PET-OMat-S (machine-learned potential) gives Bi₃Cs₂RbSSe₃Te₂ (P1) an energy of formation of -0.70 eV/atom. TM predicts that Al₂In₂PSb₃ (Pmm2) has an energy of formation of -0.06 eV/atom. AM05 predicts that BaBiLi (P6̄m2) has an energy of formation of -0.78 eV/atom. r2SCAN+rVV10+SOC predicts that CaMgTl2I6 (Pm) has an energy of formation of -1.37 eV/atom. r2SCAN+rVV10 gives Co₃Ga₂Ge (Cmmm) an energy of formation of -0.15 eV/atom. r2SCAN+rVV10 predicts that Co₂YZn₃ (Cmmm) has an energy of formation of -0.20 eV/atom. DFT-PBEsol predicts that ScCu4In (F-43m) has an energy of formation of -0.30 eV/atom. TM predicts that SnZr₃ (Pmmn) (remark: doubtful: it includes the strain energy of another functional's geometry) has an energy of formation of -0.46 eV/atom. r2SCAN+SOC predicts that HfN₂Ti₃ (Imma) has an energy of formation of -1.41 eV/atom. DFT-HSE06 predicts that InN₂SZr₄ (P6̄m2) (remark: doubtful: it includes the strain energy of another functional's geometry) has an energy of formation of -1.48 eV/atom. DFT-HSE06 predicts that GeOs₂Ti (Fm3̄m) has an energy of formation of -0.60 eV/atom. mBEEF gives BaH2CdO2Cl2 (P3m1) an energy of formation of -1.74 eV/atom. DFT-r2SCAN gives C₂CuSSc₄ (P6̄m2) an energy of formation of -0.99 eV/atom. DFT-HSE06 gives PdV₂ (Fmmm) (remark: doubtful: it includes the strain energy of another functional's geometry) an energy of formation of -0.21 eV/atom. WC gives Ba₃NbO₉SrTa (P3m1) (remark: doubtful: it includes the strain energy of another functional's geometry) an energy of formation of -3.02 eV/atom. DFT-PBEsol predicts that Al₂GaPSb₂ (P3m1) has an energy of formation of -0.15 eV/atom. DFT-HSE06 gives HfP₆Y₄Zr (Cmmm) an energy of formation of -1.70 eV/atom. DFT-HSE06 gives Nb2Ni3Co (R-3m) an energy of formation of 0.08 eV/atom. PET-OMAD-S (machine-learned potential) predicts that HfP₂ (hafnium diphosphide) (P6/mmm) has an energy of formation of -0.30 eV/atom. DFT-HSE06 gives Pd₂YZn (P4/mmm) an energy of formation of -0.85 eV/atom. MS-B86bl predicts that AlInScY (P4mm) has an energy of formation of -0.47 eV/atom. PET-OMat-S (machine-learned potential) gives Cu₂GaGeLa₂ (P6̄m2) an energy of formation of -0.54 eV/atom. DFT (LDA) gives NiMgGe (P4/nmm) (remark: doubtful: it includes the strain energy of another functional's geometry) an energy of formation of -0.38 eV/atom. MS-B86bl gives IrMoPt₈ (P4/m) an energy of formation of -0.16 eV/atom.